{"compound": "adsorbate-free monoclinic ZrO₂(001) surface", "system": "ordered monolayer of the carboxylic acid C5H10O2 (R-COOH → RCOO* + H*, R = butyl, H* on a surface anion)", "method": "BEEF-vdW on rev-vdW-DF2 geometries", "remark": "this kind of calculation missed its lab check; at one density or more, includes a rearrangement of the surface", "packing density with the lowest energy per molecule (out of 2.48 and 3.73) [molecules/nm²]": 2.48}